{"compound": "GdVO4 (gadolinium vanadium oxide)", "space_group": "No. 141", "method": "DFT-HSE06", "formation enthalpy [eV per atom]": -3.11}
{"compound": "TeS2O8", "space_group": "P-1", "method": "r2SCAN+rVV10", "formation enthalpy [eV per atom]": -1.23}
{"compound": "CuGeSbTeSe2", "space_group": "No. 160", "method": "DFT-HSE06", "formation enthalpy [eV per atom]": -0.15}
{"compound": "Lu2AgAsTe2", "space_group": "No. 166", "method": "r2SCAN+rVV10", "formation enthalpy [eV per atom]": -1.21}
{"compound": "AsTeBr", "space_group": "No. 160", "method": "HSE06+D3", "formation enthalpy [eV per atom]": -0.21}
{"compound": "La2W3O12 (lanthanum tungsten oxide)", "space_group": "No. 230", "method": "r2SCAN0", "formation enthalpy [eV per atom]": -2.76, "expt.": "La2W3O12 (C2/c): formation enthalpy = -4540 kJ/mol"}
{"compound": "Tl3InSb2Te2Se4", "space_group": "No. 12", "method": "DFT-r2SCAN", "formation enthalpy [eV per atom]": -0.42}
{"compound": "Lu2BC2", "space_group": "No. 139", "method": "DFT-PBEsol", "formation enthalpy [eV per atom]": -0.53}
{"compound": "CuTaWSe4 (copper tantalum tungsten selenide)", "space_group": "No. 31", "method": "DFT-r2SCAN", "formation enthalpy [eV per atom]": -0.61}
{"compound": "In3SnO6 (indium tin oxide)", "space_group": "No. 36", "method": "DFT-r2SCAN", "formation enthalpy [eV per atom]": -1.61}
{"compound": "BaSrGaNbO6", "space_group": "No. 216", "method": "PBE0", "formation enthalpy [eV per atom]": -2.79}
{"compound": "Al2Ti2TaNbO12", "space_group": "No. 8", "method": "DFT-r2SCAN", "formation enthalpy [eV per atom]": -3.18}
{"compound": "Gd3InO6", "space_group": "R-3", "method": "DFT-r2SCAN", "formation enthalpy [eV per atom]": -3.25}
{"compound": "Ni2Cr2Ge2O9", "space_group": "No. 165", "method": "r2SCAN+U", "formation enthalpy [eV per atom]": -1.84}
{"compound": "MoAlGe", "space_group": "Fdd2", "method": "DFT-r2SCAN", "formation enthalpy [eV per atom]": -0.26}
{"compound": "Ba4Fe4O11", "space_group": "I4/mmm", "method": "DFT-r2SCAN", "formation enthalpy [eV per atom]": -2.28}